Calculated properties

Crystal; Space group; System; Theory; Result
Pd2Au4In3; C2/c; (001) surface, 7.6 Å film; r2SCAN meta-GGA; "mean distance to the nearest neighbour 2.719 Å; distance between the film's outermost nuclei 7.131 Å; shortest distance between two atoms 2.672 Å"
Mg8Bi; I4/mmm; (100) surface, 4.9 Å film; r2SCAN meta-GGA; "mean distance to the nearest neighbour 3.163 Å; distance between the film's outermost nuclei 3.216 Å; shortest distance between two atoms 3.130 Å"
HfNb4N5(100) slab; I4/m; 7.0 Å film; r2SCAN meta-GGA; "mean distance to the nearest neighbour 2.116 Å; distance between the film's outermost nuclei 6.510 Å; shortest distance between two atoms 2.048 Å"
gamma-copper iodide(110) slab; -; 8.4 Å film; r2SCAN meta-GGA; "mean distance to the nearest neighbour 2.541 Å; distance between the film's outermost nuclei 6.721 Å; shortest distance between two atoms 2.526 Å"
Sr2P(001) slab; Fd-3m; 12.5 Å film; r2SCAN meta-GGA; "mean distance to the nearest neighbour 2.981 Å; distance between the film's outermost nuclei 9.579 Å; shortest distance between two atoms 2.932 Å"
MgYPd; P-62m; (10-10) surface, 19.2 Å film; r2SCAN meta-GGA; "mean distance to the nearest neighbour 2.826 Å; distance between the film's outermost nuclei 17.81 Å; shortest distance between two atoms 2.704 Å"
In4Bi; C2/m; (010) surface, 4.7 Å film; GGA-PBEsol; "mean distance to the nearest neighbour 3.071 Å; distance between the film's outermost nuclei 2.588 Å; shortest distance between two atoms 3.026 Å"
MgSc2Au4In(11-20) slab; R-3m; 7.0 Å film; r2SCAN meta-GGA; "mean distance to the nearest neighbour 2.809 Å; distance between the film's outermost nuclei 5.148 Å; shortest distance between two atoms 2.727 Å"
Fe4Pt5(110) slab; I4/mmm; 11.4 Å film; r2SCAN meta-GGA; "mean distance to the nearest neighbour 2.629 Å; distance between the film's outermost nuclei 9.576 Å; shortest distance between two atoms 2.595 Å"
V7Co(100) slab; I4/mmm; 8.2 Å film; r2SCAN meta-GGA; "mean distance to the nearest neighbour 2.442 Å; distance between the film's outermost nuclei 6.282 Å; shortest distance between two atoms 2.341 Å"
Sc4Zr5; I4/mmm; (110) surface, 13.5 Å film; r2SCAN meta-GGA; "mean distance to the nearest neighbour 3.082 Å; distance between the film's outermost nuclei 11.24 Å; shortest distance between two atoms 2.987 Å"
Co2Ga2Sn; P-3m1; (0001) surface, 9.7 Å film; r2SCAN meta-GGA; "mean distance to the nearest neighbour 2.442 Å; distance between the film's outermost nuclei 8.305 Å; shortest distance between two atoms 2.373 Å"
EuVO4; I41/a; (001) surface, 8.5 Å film; GGA-PBEsol; "mean distance to the nearest neighbour 1.817 Å; distance between the film's outermost nuclei 7.430 Å; shortest distance between two atoms 1.682 Å"
YZn2Ga2(100) slab; P4/nmm; 6.1 Å film; r2SCAN meta-GGA; "mean distance to the nearest neighbour 2.585 Å; distance between the film's outermost nuclei 4.936 Å; shortest distance between two atoms 2.374 Å"
Fe3Ni; Immm; (010) surface, 9.8 Å film; GGA-PBEsol; "mean distance to the nearest neighbour 2.411 Å; distance between the film's outermost nuclei 7.889 Å; shortest distance between two atoms 2.364 Å"
LaCu2P2(100) slab; P4/nmm; 4.2 Å film; r2SCAN meta-GGA; "mean distance to the nearest neighbour 2.426 Å; distance between the film's outermost nuclei 2.706 Å; shortest distance between two atoms 2.258 Å"
Mg4PtSi2(11-20) slab; R-3m; 8.8 Å film; r2SCAN meta-GGA; "mean distance to the nearest neighbour 2.540 Å; distance between the film's outermost nuclei 6.718 Å; shortest distance between two atoms 2.354 Å"
BeZnS2(010) slab; Pmn2_1; 21.7 Å film; HSE06 hybrid DFT; "mean distance to the nearest neighbour 2.148 Å; distance between the film's outermost nuclei 20.12 Å; shortest distance between two atoms 2.081 Å"
Zr2MnCu(110) slab; P4/mmm; 6.8 Å film; r2SCAN meta-GGA; "mean distance to the nearest neighbour 2.673 Å; distance between the film's outermost nuclei 4.593 Å; shortest distance between two atoms 2.549 Å"
LiZrPtGa; F-43m; (110) surface, 8.9 Å film; r2SCAN meta-GGA; "mean distance to the nearest neighbour 2.624 Å; distance between the film's outermost nuclei 9.449 Å; shortest distance between two atoms 2.545 Å"
W7Ag(010) slab; Cmmm; 4.4 Å film; r2SCAN meta-GGA; "mean distance to the nearest neighbour 2.614 Å; distance between the film's outermost nuclei 2.487 Å; shortest distance between two atoms 2.449 Å"
Gd2ZrO5; Cmcm; (001) surface, 10.9 Å film; GGA-PBEsol; "mean distance to the nearest neighbour 2.109 Å; distance between the film's outermost nuclei 9.028 Å; shortest distance between two atoms 1.975 Å"
NbIrB3(001) slab; Cmcm; 6.3 Å film; r2SCAN meta-GGA; "mean distance to the nearest neighbour 1.990 Å; distance between the film's outermost nuclei 4.961 Å; shortest distance between two atoms 1.737 Å"
SrGe2As2; R-3m; freestanding sheet, 1 layer; r2SCAN+rVV10; "mean distance to the nearest neighbour 2.697 Å; height between the outermost atoms 6.732 Å; lattice constant a 3.931 Å"
In3NAsSb(010) slab; Cm; 4.1 Å film; r2SCAN meta-GGA; "mean distance to the nearest neighbour 2.284 Å; distance between the film's outermost nuclei 3.603 Å; shortest distance between two atoms 2.070 Å"
Pd4Ag; Immm; (110) surface, 9.0 Å film; r2SCAN meta-GGA; "mean distance to the nearest neighbour 2.736 Å; distance between the film's outermost nuclei 7.057 Å; shortest distance between two atoms 2.710 Å"
SiC (silicon carbide); R3m; freestanding sheet, 1 layer; rVV10; "mean distance to the nearest neighbour 1.789 Å; height between the outermost atoms 0.000 Å; lattice constant a 3.099 Å"
IrCo2NiGa4(10-10) slab; R-3m; 3.6 Å film; r2SCAN meta-GGA; "mean distance to the nearest neighbour 2.418 Å; distance between the film's outermost nuclei 4.757 Å; shortest distance between two atoms 2.328 Å"
Pd5Sn(110) slab; Cmme; 4.5 Å film; r2SCAN meta-GGA; "mean distance to the nearest neighbour 2.747 Å; distance between the film's outermost nuclei 2.341 Å; shortest distance between two atoms 2.714 Å"
MgZn2N2; P-3m1; (11-20) surface, 8.3 Å film; r2SCAN meta-GGA; "mean distance to the nearest neighbour 2.042 Å; distance between the film's outermost nuclei 6.643 Å; shortest distance between two atoms 1.953 Å"
Ca2Pd3Sb2(100) slab; C2/m; 5.0 Å film; r2SCAN meta-GGA; "mean distance to the nearest neighbour 2.806 Å; distance between the film's outermost nuclei 3.191 Å; shortest distance between two atoms 2.670 Å"
Ta8Nb(110) slab; I4/mmm; 20.9 Å film; r2SCAN meta-GGA; "mean distance to the nearest neighbour 2.820 Å; distance between the film's outermost nuclei 18.51 Å; shortest distance between two atoms 2.756 Å"